First-principles data

| Crystal | Symmetry | Case | Theory | Remark | Result |
|---|---|---|---|---|---|
| MgCd2C3N6 | C2/m | - | PET-OMAD-S (machine-learned potential) | - | energy of formation -0.21 eV/atom |
| CoAl3 | P4/mmm | - | PET-OMat-S (machine-learned potential) | - | volume 14.2 Å³/atom |
| AgCr4NiTe8 | F-43m | - | PET-OMat-S (machine-learned potential) | - | energy of formation -0.19 eV/atom |
| LaGaF6 | Fm-3m | - | r²SCAN | doubtful | hole mass (harmonic mean over directions) 5.774 m_e |
| VPt | P4/mmm | -2% uniaxial strain along [001] | MEAM (force field) | - | lowest optical phonon at the zone centre (negative if imaginary) 314.3 cm⁻¹ |
| ordered Ta0.5Nb0.5W | C2/m | cell parameters taken from TaW2Mo | r²SCAN | - | mean distance to the nearest neighbour 2.753 Å; mean distance from the Nb site to its 8 nearest neighbours 2.764 Å |
| Ti2GeN | R-3m | - | r²SCAN | - | Drude plasma energy (mean over directions) 5.312 eV; Drude plasma energy (in the basal plane) 5.809 eV; Drude plasma energy (along c) 4.142 eV; resistivity times mean free path, ρλ (mean over directions) 10.19 10⁻¹⁶ Ω m²; resistivity times mean free path, ρλ (in the basal plane) 8.660 10⁻¹⁶ Ω m²; resistivity times mean free path, ρλ (along c) 15.75 10⁻¹⁶ Ω m² |
| AgCuZnSiSe4 | I-4 | -1% biaxial strain in the (100) plane | HSE | without LO-TO splitting | top optical phonon 416 cm-1 |
| ordered Ga0.75Al0.25P0.25As0.75 | P3m1 | - | mBEEF | - | volume 22.4 Å³/atom |
| LiLaPtSn | F-43m | on the lattice of LiScPtSn | HSE | - | computed smallest direct gap 1.782 eV |
| Li2HgSiSe2Te2 | Fmm2 | - | GGA-PBEsol | without LO-TO splitting | top optical phonon 401 cm-1 |
| ordered Ge0.875Si0.125 | Cm | +2.25% shear, axes [100] and [010] | Tersoff (force field) | - | energy relative to the unstrained cell 1.746 meV/atom; shear stress 1.114 GPa |
| Li3ScAs2 | P-3m1 | - | GGA-PBEsol | without LO-TO splitting | top optical phonon 480 cm-1 |
| GaAl4P5 | I-4 | -0.8% biaxial strain in the (001) plane | GGA-PBEsol | - | lowest optical phonon at the zone centre (negative if imaginary) 131.9 cm⁻¹; mean lattice thermal conductivity at 300 K 36.56 W/(m K); lattice thermal conductivity across the c axis at 300 K 36.81 W/(m K); lattice thermal conductivity along the c axis at 300 K 36.07 W/(m K); mean lattice thermal conductivity at 300 K with a single isotope of each element 37.26 W/(m K) |
| Ba4N2HCl | R-3m | - | vdW-DF3-opt2 | - | energy of formation -1.10 eV/atom |
| BaNiGe | P4/nmm | - | r²SCAN | doubtful: two programs disagree under PBEsol | resistivity times mean free path, ρλ (along c) 59.90 10⁻¹⁶ Ω m² |